amorphous (HfO2)0.817(Al2O3)0.124(Y2O3)0.059 / r2SCAN+rVV10 (remark: a learned potential made the glass) / volumetric mass density: 7.979 g/cm^3 / modulus of elasticity: 144 GPa / average cation coordination number: 6.00 / mean bond length: 2.080 Å / E_form: -3.65 eV/atom
amorphous (HfO2)0.6(BaO)0.4 / r2SCAN with HSE06's shift (remark: a learned potential made the glass) / calculated E_Tauc: 5.38 eV / refractive index at 633 nm: 1.938
amorphous Si20Te80 (at.%) / r2SCAN+D3 (remark: a learned potential made the glass) / E_form: 0.0500 eV/atom
amorphous Ge15As7Se78 / r²SCAN (remark: a learned potential made the glass) / static dielectric constant: 7.92
amorphous Ge24Se76 / r2SCAN+rVV10 (remark: a learned potential made the glass) / volumetric mass density: 4.117 g/cm^3 / modulus of elasticity: 13.7 GPa / average coordination number: 2.48 / mean bond length: 2.376 Å / E_form: -0.136 eV/atom
amorphous Ge27As12Sb10Te51 / r2SCAN with HSE06's shift (remark: a learned potential made the glass; this method failed a lab check: Tauc gap, between like materials) / calculated E_Tauc: 0.705 eV
B0.53Si0.26P0.21O1.84 glass / r2SCAN+rVV10 (remark: a learned potential made the glass) / volumetric mass density: 2.214 g/cm^3 / modulus of elasticity: 42.9 GPa / average cation coordination number: 3.55 / mean bond length: 1.485 Å / E_form: -2.57 eV/atom
amorphous Y0.71Hf0.29O0.789N0.571 / r²SCAN (remark: a learned potential made the glass) / static dielectric constant: 20.8
amorphous Si68B24Al8 oxynitride with 42% N / r2SCAN+rVV10 (remark: a learned potential made the glass) / volumetric mass density: 2.528 g/cm^3 / modulus of elasticity: 124 GPa / average cation coordination number: 3.74 / mean bond length: 1.643 Å / E_form: -2.02 eV/atom
amorphous Si39C35O10H16 (mass density 2.355 g cm⁻³) / r²SCAN (remark: a learned potential made the glass) / static dielectric constant: 7.84
amorphous Si0.94Ca0.06O0.739N0.801 / r2SCAN+rVV10 (remark: a learned potential made the glass) / volumetric mass density: 2.832 g/cm^3 / modulus of elasticity: 169 GPa / average cation coordination number: 4.16 / mean bond length: 1.770 Å / E_form: -1.92 eV/atom
amorphous Ge33Sb30Se37 / r2SCAN with HSE06's shift (remark: a learned potential made the glass) / refractive index at 1550 nm: 4.280
amorphous Si49C51 (at.%, mass density 2.469 g cm⁻³) / r2SCAN+rVV10 (remark: a learned potential made the glass) / pressure (−Tr(σ)/3): -13 GPa
amorphous (ZnO)0.74(SnO2)0.26 / r2SCAN+rVV10 (remark: a learned potential made the glass) / volumetric mass density: 6.034 g/cm^3 / modulus of elasticity: 107 GPa / average cation coordination number: 4.70 / mean bond length: 2.020 Å / E_form: -1.62 eV/atom
amorphous Si0.63Al0.37O0.511N0.87 / r2SCAN with HSE06's shift (remark: a learned potential made the glass) / calculated E_Tauc: 4.93 eV / refractive index at 633 nm: 1.886
amorphous Ge19Te23Se58 / r2SCAN with HSE06's shift (remark: a learned potential made the glass) / refractive index at 1550 nm: 2.930
amorphous (Al2O3)0.242(HfO2)0.41(ZrO2)0.348 / r2SCAN+rVV10 (remark: a learned potential made the glass) / volumetric mass density: 6.081 g/cm^3 / modulus of elasticity: 141 GPa / average cation coordination number: 5.70 / mean bond length: 2.018 Å / E_form: -3.51 eV/atom
amorphous Co44Fe43B13 / r²SCAN (remark: a learned potential made the glass) / volumetric mass density: 7.968 g/cm^3 / average coordination number: 12.4 / mean bond length: 2.484 Å / E_form: 0.0346 eV/atom
amorphous Sb40Se32S28 / r2SCAN with HSE06's shift (remark: a learned potential made the glass) / refractive index at 1550 nm: 3.026
amorphous Fe80Hf8B12 / r²SCAN (remark: a learned potential made the glass) / volumetric mass density: 8.411 g/cm^3 / average coordination number: 12.2 / mean bond length: 2.559 Å / E_form: 0.0458 eV/atom
amorphous (La2O3)0.47(Sc2O3)0.3(Al2O3)0.23 / r²SCAN (remark: a learned potential made the glass) / static dielectric constant: 21.1
amorphous Al0.75Ba0.25O1.069N0.204 / r2SCAN+rVV10 (remark: a learned potential made the glass) / volumetric mass density: 3.836 g/cm^3 / modulus of elasticity: 92.0 GPa / average cation coordination number: 4.94 / mean bond length: 2.192 Å / E_form: -2.88 eV/atom
amorphous (ZnO)0.647(In2O3)0.102(Ga2O3)0.096(SnO2)0.156 / r2SCAN+rVV10 (remark: a learned potential made the glass) / volumetric mass density: 6.013 g/cm^3 / modulus of elasticity: 112 GPa / average cation coordination number: 4.73 / mean bond length: 2.020 Å / E_form: -1.73 eV/atom
amorphous (SnO2)0.889(Ga2O3)0.111 / r²SCAN (remark: a learned potential made the glass) / static dielectric constant: 14.2